Computed values

## TaMoTe4, ultrathin sheet
GGA-PBEsol results
workfunction: 5.00 eV

## VS2, sheet, on the lattice of WS2
GGA-PBEsol results
workfunction: 6.00 eV